First-principles data

| formula | system | functional | remark | log10 of the desorption rate constant in s⁻¹ (200 °C) | log10 of the desorption rate constant in s⁻¹ (300 °C) | log10 of the desorption rate constant in s⁻¹ (400 °C) |
|---|---|---|---|---|---|---|
| NH3 adsorbed on Mo(111) | - | detailed balance with unit sticking on RPBE//rev-vdW-DF2 | the same calculation in rev-vdW-DF2 missed its lab check on binding energies | 8.7 | 9.7 | 10.4 |
| Ru(cymene)(chd) adsorbed on Ru(0001) | chd: 1,3-cyclohexadiene, cymene: p-cymene | detailed balance with unit sticking on optB88-vdW//rev-vdW-DF2 | the same calculation in rev-vdW-DF2 missed its lab check on binding energies | -0.7 | 2.7 | 5.0 |
| Al(acac)(CH3)2 adsorbed on Rh(111) | acac: acetylacetonate | detailed balance with unit sticking on rev-vdW-DF2 | this method missed its lab check on binding energies; a bond is so stretched that an adsorbate may be little more than its pieces; some starts fell apart, so it may be short-lived | -2.6 | 1.5 | 4.4 |
| SiF4 adsorbed on Ir(111) | - | detailed balance with unit sticking on r2SCAN+rVV10//rev-vdW-DF2 | the same calculation in rev-vdW-DF2 missed its lab check on binding energies | 11.7 | 12.2 | 12.4 |
| Co(Me-amd)2 adsorbed on Si-terminated CoSi2(111) | Me-amd: N,N'-dimethylacetamidinate | detailed balance with unit sticking on rev-vdW-DF2 | this method missed its lab check on binding energies | -19.1 | -11.7 | -6.6 |
| CH₃CHCHC(CH₃)O adsorbed on the Co/Si-terminated CoSi(100) surface | - | detailed balance with unit sticking on r2SCAN+rVV10//rev-vdW-DF2 | the same calculation in rev-vdW-DF2 missed its lab check on binding energies; the slab's lower magnetic state isn't used | -6.3 | -1.9 | 1.2 |
| CO₂(ads) on the mixed Ni–Si termination of NiSi(010) (unit cell edges b < a < c) | - | detailed balance with unit sticking on rev-vdW-DF2 | this method missed its lab check on binding energies | 5.3 | 7.2 | 8.5 |
| atomic F adsorbed on Si-terminated hexagonal MoSi2(10-11) | - | detailed balance with unit sticking on RPBE//rev-vdW-DF2 | the same calculation in rev-vdW-DF2 missed its lab check on binding energies | -34.5 | -25.9 | -19.9 |
| RhAl(110) slab with Al/Rh termination carrying adsorbed Al(N(CH₃)₂)3 | - | detailed balance with unit sticking on RPBE//rev-vdW-DF2 | the same calculation in rev-vdW-DF2 missed its lab check on binding energies | 10.7 | 12.2 | 13.1 |
| Al(N(CH3)2)2Cp adsorbed on Al-terminated γ-TiAl(110) | - | detailed balance with unit sticking on rev-vdW-DF2 | this method missed its lab check on binding energies | -6.2 | -1.5 | 1.7 |
| NiCp(NO) adsorbed on Ni-terminated δ-Ni2Si(100) (axes b < a < c) | - | detailed balance with unit sticking on RPBE//rev-vdW-DF2 | the same calculation in rev-vdW-DF2 missed its lab check on binding energies | 3.6 | 6.0 | 7.7 |
| C₂H₂ adsorbed on the Al/Ir-terminated IrAl(110) surface | - | detailed balance with unit sticking on rev-vdW-DF2 | this method missed its lab check on binding energies | -11.4 | -6.5 | -3.0 |
| Ni(tmeda)Cl2 adsorbed on Ni(111) | tmeda: tetramethylethylenediamine | detailed balance with unit sticking on r2SCAN+rVV10//rev-vdW-DF2 | the same calculation in rev-vdW-DF2 missed its lab check on binding energies; may be bound too weakly, as this method favours another spin; some starts fell apart, so it may be short-lived | -8.2 | -3.9 | -0.9 |
| adsorbed AlH₂(acac) on the mixed Al/Co-terminated CoAl(110) surface | acac: acetylacetonate | detailed balance with unit sticking on optB88-vdW//rev-vdW-DF2 | the same calculation in rev-vdW-DF2 missed its lab check on binding energies; some starts fell apart, so it may be short-lived | -17.3 | -11.2 | -6.9 |
| Al(C₂H₅)₃ adsorbed on the Al/Sc-terminated Al₃Sc(111) surface | - | detailed balance with unit sticking on rev-vdW-DF2 | this method missed its lab check on binding energies | 3.5 | 6.0 | 7.8 |
| TaCl3 adsorbed on N-terminated ε-TaN(10-11) | - | detailed balance with unit sticking on r2SCAN+rVV10//rev-vdW-DF2 | the same calculation in rev-vdW-DF2 missed its lab check on binding energies | -44.3 | -33.6 | -26.1 |
| SiH₃N(C(CH₃)(NCH₃))(CH₃)/Si-terminated NiSi₂(111) | - | detailed balance with unit sticking on optB88-vdW//rev-vdW-DF2 | the same calculation in rev-vdW-DF2 missed its lab check on binding energies | 7.3 | 9.3 | 10.7 |
| Al(Me-amd)I2* on mixed Al/Ni-terminated NiAl(110) | Me-amd: N,N'-dimethylacetamidinate | detailed balance with unit sticking on r2SCAN+rVV10//rev-vdW-DF2 | the same calculation in rev-vdW-DF2 missed its lab check on binding energies; some starts fell apart, so it may be short-lived | 1.2 | 4.6 | 6.9 |
| Rh(CH2CHCH2)(CO)2 adsorbed on Si-terminated MnP-type RhSi(011) (axes b < a < c) | - | detailed balance with unit sticking on optB88-vdW//rev-vdW-DF2 | the same calculation in rev-vdW-DF2 missed its lab check on binding energies | -8.9 | -4.0 | -0.5 |
| NH₃ adsorbed at the Ru/Si-terminated (110) face of CsCl-type RuSi | - | detailed balance with unit sticking on optB88-vdW//rev-vdW-DF2 | the same calculation in rev-vdW-DF2 missed its lab check on binding energies | 6.1 | 7.6 | 8.7 |